Calculated properties

| Crystal | Space group | Case | Theory | Remark | Result |
|---|---|---|---|---|---|
| BaSe2O5 | C2/c | neutral O vacancy (site 1 of 3), 32-atom cell, from the pure elements | r2SCAN+D3(BJ) | - | formation energy 2.13 eV |
| In1 N3 O6 Tl2 | C2, No. 5 | - | vdW-DF | - | ΔE$_{f}$ -0.56 eV per atom |
| BaMgAsH | P4/nmm | - | PBEsol | without LO-TO splitting | ω$_{max}$(Γ) 808 cm^-1 |
| V12Cr2FeRu | I4/mmm | - | OFR2 | - | ΔE$_{f}$ -0.13 eV per atom |